Computed values

r2SCAN+rVV10 shifted to the HSE06 gap predicts that AlGaSr2Se5 (space group Cmc2_1) has a calculated blueshift of the absorption onset from the bandgap of 0.29 eV, a lowest photon energy with direct absorption coefficient α_dir ≥ 10 μm⁻¹ of 3.52 eV, a direct absorption coefficient at 589 nm of 0.00 per μm and an ideal solar cell efficiency for a 0.5 μm thick absorber with direct absorption only of 12.0 %.